[DFT (r2SCAN)] Lu2VBiO8 (space group I-4) (remark: doubtful: the cell and its end members may not have kept one structure): energy relative to the composition-weighted average of LuVO4 and LuBiO4 in their I41/a forms = 25.98 meV/atom